First-principles data

## LiZrNiIn (space group F-43m), temperature: 300
Boltzmann equation in PET-MAD, on a structure that the potential relaxed and DFT didn't results
average lattice thermal conductivity at 300 K from the Boltzmann transport equation with a machine-learned potential: 7.17 W/mK
largest eigenvalue of the κ_l tensor at 300 K (MLIP + BTE): 7.17 W/mK
min. principal κ_L (300 K, BTE, MLIP): 7.17 W/mK
ratio of κ_L along the most conductive direction to that along the least conductive at 300 K (Boltzmann transport, ML interatomic potential): 1.00
isotropic average of κ_l at 300 K in the absence of isotopic disorder (MLFF-based Boltzmann transport calculation): 7.56 W/mK
average phonon broadening relative to mode frequency at 300 K from the BTE with a machine-learning force field: 0.85 %

## Sn2GeTe3 (space group P3m1, No. 156), temperature: 300
Boltzmann equation in PET-MAD, on a structure that the potential relaxed and DFT didn't results
average lattice thermal conductivity at 300 K from the Boltzmann transport equation with a machine-learned potential: 1.17 W/mK
largest eigenvalue of the κ_l tensor at 300 K (MLIP + BTE): 1.34 W/mK
min. principal κ_L (300 K, BTE, MLIP): 0.83 W/mK
ratio of κ_L along the most conductive direction to that along the least conductive at 300 K (Boltzmann transport, ML interatomic potential): 1.61
isotropic average of κ_l at 300 K in the absence of isotopic disorder (MLFF-based Boltzmann transport calculation): 1.18 W/mK
average phonon broadening relative to mode frequency at 300 K from the BTE with a machine-learning force field: 3.64 %

## MoZn3N4 (space group P-43m, No. 215), temperature: 300
Boltzmann equation in PET-MAD, on a structure that the potential relaxed and DFT didn't results
average lattice thermal conductivity at 300 K from the Boltzmann transport equation with a machine-learned potential: 45.01 W/mK
largest eigenvalue of the κ_l tensor at 300 K (MLIP + BTE): 45.01 W/mK
min. principal κ_L (300 K, BTE, MLIP): 45.01 W/mK
ratio of κ_L along the most conductive direction to that along the least conductive at 300 K (Boltzmann transport, ML interatomic potential): 1.00
isotropic average of κ_l at 300 K in the absence of isotopic disorder (MLFF-based Boltzmann transport calculation): 51.35 W/mK
average phonon broadening relative to mode frequency at 300 K from the BTE with a machine-learning force field: 0.74 %

## Mg7Ge2Bi2 (space group P42/mmc, No. 131), temperature: 300
Boltzmann equation in PET-MAD, on a structure that the potential relaxed and DFT didn't results
average lattice thermal conductivity at 300 K from the Boltzmann transport equation with a machine-learned potential: 2.00 W/mK
largest eigenvalue of the κ_l tensor at 300 K (MLIP + BTE): 2.34 W/mK
min. principal κ_L (300 K, BTE, MLIP): 1.82 W/mK
ratio of κ_L along the most conductive direction to that along the least conductive at 300 K (Boltzmann transport, ML interatomic potential): 1.29
isotropic average of κ_l at 300 K in the absence of isotopic disorder (MLFF-based Boltzmann transport calculation): 2.03 W/mK
average phonon broadening relative to mode frequency at 300 K from the BTE with a machine-learning force field: 2.08 %

## CuTlRb2GeTe4 (space group P212121, No. 19), temperature: 300
Boltzmann equation in PET-MAD, on a structure that the potential relaxed and DFT didn't results
average lattice thermal conductivity at 300 K from the Boltzmann transport equation with a machine-learned potential: 0.22 W/mK
largest eigenvalue of the κ_l tensor at 300 K (MLIP + BTE): 0.23 W/mK
min. principal κ_L (300 K, BTE, MLIP): 0.19 W/mK
ratio of κ_L along the most conductive direction to that along the least conductive at 300 K (Boltzmann transport, ML interatomic potential): 1.20
isotropic average of κ_l at 300 K in the absence of isotopic disorder (MLFF-based Boltzmann transport calculation): 0.22 W/mK
average phonon broadening relative to mode frequency at 300 K from the BTE with a machine-learning force field: 7.14 %

## Ga12ZnRb4Sb4P6 (space group I-43m, No. 217), temperature: 300
Boltzmann equation in PET-MAD, on a structure that the potential relaxed and DFT didn't results
average lattice thermal conductivity at 300 K from the Boltzmann transport equation with a machine-learned potential: 1.79 W/mK
largest eigenvalue of the κ_l tensor at 300 K (MLIP + BTE): 1.79 W/mK
min. principal κ_L (300 K, BTE, MLIP): 1.79 W/mK
ratio of κ_L along the most conductive direction to that along the least conductive at 300 K (Boltzmann transport, ML interatomic potential): 1.00
isotropic average of κ_l at 300 K in the absence of isotopic disorder (MLFF-based Boltzmann transport calculation): 1.80 W/mK
average phonon broadening relative to mode frequency at 300 K from the BTE with a machine-learning force field: 1.50 %

## Hf7CeO16 (space group P2, No. 3), temperature: 300
Boltzmann equation in PET-OMat, on a structure that the potential relaxed and DFT didn't results
average lattice thermal conductivity at 300 K from the Boltzmann transport equation with a machine-learned potential: 5.36 W/mK
largest eigenvalue of the κ_l tensor at 300 K (MLIP + BTE): 5.75 W/mK
min. principal κ_L (300 K, BTE, MLIP): 4.93 W/mK
ratio of κ_L along the most conductive direction to that along the least conductive at 300 K (Boltzmann transport, ML interatomic potential): 1.17
isotropic average of κ_l at 300 K in the absence of isotopic disorder (MLFF-based Boltzmann transport calculation): 5.37 W/mK
average phonon broadening relative to mode frequency at 300 K from the BTE with a machine-learning force field: 1.97 %

## Be3Se2S (space group I-4m2, No. 119), temperature: 300
Boltzmann equation in PET-MAD, on a structure that the potential relaxed and DFT didn't results
average lattice thermal conductivity at 300 K from the Boltzmann transport equation with a machine-learned potential: 70.06 W/mK
largest eigenvalue of the κ_l tensor at 300 K (MLIP + BTE): 80.27 W/mK
min. principal κ_L (300 K, BTE, MLIP): 49.62 W/mK
ratio of κ_L along the most conductive direction to that along the least conductive at 300 K (Boltzmann transport, ML interatomic potential): 1.62
isotropic average of κ_l at 300 K in the absence of isotopic disorder (MLFF-based Boltzmann transport calculation): 99.35 W/mK
average phonon broadening relative to mode frequency at 300 K from the BTE with a machine-learning force field: 0.23 %

## Zr2Hf2LaSr2AgO12 (space group P1, No. 1), temperature: 300
Boltzmann equation in PET-MAD, on a structure that the potential relaxed and DFT didn't results
average lattice thermal conductivity at 300 K from the Boltzmann transport equation with a machine-learned potential: 1.94 W/mK
largest eigenvalue of the κ_l tensor at 300 K (MLIP + BTE): 2.03 W/mK
min. principal κ_L (300 K, BTE, MLIP): 1.81 W/mK
ratio of κ_L along the most conductive direction to that along the least conductive at 300 K (Boltzmann transport, ML interatomic potential): 1.12
isotropic average of κ_l at 300 K in the absence of isotopic disorder (MLFF-based Boltzmann transport calculation): 1.94 W/mK
average phonon broadening relative to mode frequency at 300 K from the BTE with a machine-learning force field: 3.57 %

## Ag2AuTaTe4 (space group P-42m), temperature: 300
Boltzmann equation in PET-MAD, on a structure that the potential relaxed and DFT didn't results
average lattice thermal conductivity at 300 K from the Boltzmann transport equation with a machine-learned potential: 1.16 W/mK
largest eigenvalue of the κ_l tensor at 300 K (MLIP + BTE): 1.41 W/mK
min. principal κ_L (300 K, BTE, MLIP): 1.03 W/mK
ratio of κ_L along the most conductive direction to that along the least conductive at 300 K (Boltzmann transport, ML interatomic potential): 1.37
isotropic average of κ_l at 300 K in the absence of isotopic disorder (MLFF-based Boltzmann transport calculation): 1.16 W/mK
average phonon broadening relative to mode frequency at 300 K from the BTE with a machine-learning force field: 3.55 %

## scandium orthoarsenate (ScAsO4) (space group I41/amd, No. 141), temperature: 300
Boltzmann equation in PET-MAD, on a structure that the potential relaxed and DFT didn't results
average lattice thermal conductivity at 300 K from the Boltzmann transport equation with a machine-learned potential: 10.73 W/mK
largest eigenvalue of the κ_l tensor at 300 K (MLIP + BTE): 13.49 W/mK
min. principal κ_L (300 K, BTE, MLIP): 9.35 W/mK
ratio of κ_L along the most conductive direction to that along the least conductive at 300 K (Boltzmann transport, ML interatomic potential): 1.44
isotropic average of κ_l at 300 K in the absence of isotopic disorder (MLFF-based Boltzmann transport calculation): 10.75 W/mK
average phonon broadening relative to mode frequency at 300 K from the BTE with a machine-learning force field: 1.50 %

## ZnBe4Te5 (space group R3m), temperature: 300
Boltzmann equation in PET-MAD, on a structure that the potential relaxed and DFT didn't results
average lattice thermal conductivity at 300 K from the Boltzmann transport equation with a machine-learned potential: 28.56 W/mK
largest eigenvalue of the κ_l tensor at 300 K (MLIP + BTE): 33.62 W/mK
min. principal κ_L (300 K, BTE, MLIP): 18.45 W/mK
ratio of κ_L along the most conductive direction to that along the least conductive at 300 K (Boltzmann transport, ML interatomic potential): 1.82
isotropic average of κ_l at 300 K in the absence of isotopic disorder (MLFF-based Boltzmann transport calculation): 34.35 W/mK
average phonon broadening relative to mode frequency at 300 K from the BTE with a machine-learning force field: 0.50 %